## reaction Ti(C6H6)2* → Ti(cyclo[CCHCHCHCHCH])(C6H6)* + H* on Si-terminated C54-TiSi2(111) precovered with 5.5 I per nm², simulation cell of 1.82 nm² in the surface plane
rev-vdW-DF2 results
remark: this method missed its lab check on clean surfaces' barriers; the barrier may be too low, as DFT didn't follow the whole path; it binds differently on the clean surface
energy of the transition state less that on the clean surface, both relative to the gas: 0.18 eV

## pristine (0001) face of the α polymorph of Al2O3, ordered monolayer of the carboxylic acid C12H25NO2 (R-COOH → RCOO* + H*, R = 11-aminoundecyl, H* on a surface anion), coverage 2.56 molecules nm⁻², 1 per surface cell
optB88-vdW on rev-vdW-DF2 geometries results
remark: this kind of calculation missed its lab check; such changes were mostly too negative
change in work function on coating (the step in the vacuum level, with no band bending): -0.87 eV

## zinc-blende ZnS in F-43m, Ru on Zn's site
DD-RSH-CAM results
emission width at 300 K (hole capture at charge -1): 0.28 eV

## the reaction CH3CCH* → CH2CCH* + H* on Al/Cu-terminated η2-CuAl(001) (axes b < c < a)
harmonic transition-state theory on optB88-vdW//rev-vdW-DF2 results
remark: the same calculation in rev-vdW-DF2 missed its lab check on barriers; the barrier may be too low, as DFT didn't follow the whole path
log10 of the forward rate constant in s⁻¹ (200 °C): 1.4
log10 of the forward rate constant in s⁻¹ (300 °C): 3.4
log10 of the forward rate constant in s⁻¹ (400 °C): 4.7
log10 of the backward rate constant in s⁻¹ (300 °C, per site at unit coverages): 5.2
log10 of the reaction probability per collision from the gas (300 °C): 0.0

## HfO2(001) (monoclinic, hydroxylated, bridging OH at 7.6 nm⁻²), F atom (bonded to 2 Hf of the surface) of reacted NF3 (split into NO (with O from the slab, on O) and 3 × F (on Hf)), adsorption density 0.95 nm⁻²
r²SCAN ΔSCF on r²SCAN+rVV10 geometries results
remark: its lab check passed, but had no case like this; other products may be lower
core-level F 1s binding energy (from the vacuum level of the adsorbate-free surface, calibrated to one measured line): 689.91 eV

## bare GaAs(110) surface, C atom (in C4H10Ga; bonded to 3 H and C; one of 2 alike) of reacted GaEt3 (split into C4H10Ga (on As) and C2H5 (on Ga)), adsorption density 0.74 nm⁻²
PBEsol ΔSCF on r²SCAN+rVV10 geometries results
remark: its lab check passed, but had no case like this; other products may be lower
core-level C 1s binding energy (from the vacuum level of the adsorbate-free surface, calibrated to one measured line): 289.42 eV

## clean Cu(100), reaction MoCl5 → MoCl4* + Cl* (dissociative adsorption), 1.01 nm² slab cell
transition-state theory on RPBE//r²SCAN+rVV10 results
remark: r2SCAN+rVV10 missed its lab check on barriers; the saddle may be that of another motion
log10 of the rate constant of crossing the barrier in s⁻¹ (from the adsorbed state, 100 °C): 10.3
log10 of the rate constant of crossing the barrier in s⁻¹ (from the adsorbed state, 200 °C): 10.9
log10 of the rate constant of crossing the barrier in s⁻¹ (from the adsorbed state, 300 °C): 11.2
log10 of the rate constant of crossing the barrier in s⁻¹ (from the adsorbed state, 400 °C): 11.5

## initial complex formed between Zr(CH3O)3Cl and CH3OH in the gas phase before protolytic cleavage to Zr(CH3O)4 and HCl, multiplicity = 1
PW6B95-D3(BJ)//ωB97X-D3(BJ) results
remark: not checked against measurements
enthalpy at 298 K relative to the separated reactants: -48.5 kJ/mol

## the aqueous reaction HF + SiF3(NHSiF3) → SiF4 + SiF3(NH2), undissociated molecules at 1 mol/L in pure water, no explicit solvent
ωB97M-V/C-PCM//B3LYP-D4 results
remark: checked against only a few measurements
Gibbs energy of reaction at 25 °C: -66.3 kJ/mol

## a-InGaZnO4 with 6.9 surface OH sites per nm², band of the antisymmetric Si-O stretch of O bonded to C and Si (mixed with the O-C stretch of CH2 bonded to C and O; skeletal bend at Si bonded to four O; one mode per cell) at the reacting site after the step O-H* + Si(OEt)4 → O-Si(OEt)3* + EtOH, lateral cell size 1.2 nm²
rev-vdW-DF2 results
remark: one small patch, and a learned potential made the glass; the product may have lower forms
mean length of the stretching bonds: 1.658 Å

## wurtzite gallium mononitride, Fe_Ga–O_N center, charge +1, spin 5/2, about Cs symmetry, nucleus: O with 3 Ga at 2.02 to 2.04 Å and 1 Fe at 2.03 Å, part of the defect, 2.03 Å from the atom with the most spin
HSE06 hybrid DFT results
isotropic ¹⁷O hyperfine coupling a: -10.2 MHz
axial ¹⁷O hyperfine coupling b (A∥ = a + 2b): -2.06 MHz
quadrupole coupling eQVzz/h of ¹⁷O: 1.20 MHz
field-gradient asymmetry η: 0.07
net spin on the atom (in its Voronoi cell): 0.104 electrons
net s spin on the atom (in its PAW sphere): 0.006 electrons

## In-Zn-O in the amorphous phase (In:Zn at. ratio 1:1), Zn atom (bonded to 4 O; 2.50 Å from the defect) at interstitial H (charge -1; as a hydroxyl; nearest metals Zn at 2.4 Å, Zn at 2.5 Å, Zn at 2.6 Å, Zn at 2.8 Å and In at 3.3 Å)
LAK on r²SCAN geometries results
remark: such values missed their lab check; a learned potential made the glass; it may ionize in a larger cell; metals trap two of the electrons, and in HSE06 such forms are almost never as stable as charge +1
quadrupole coupling C_Q of ⁶⁷Zn: 14.7 MHz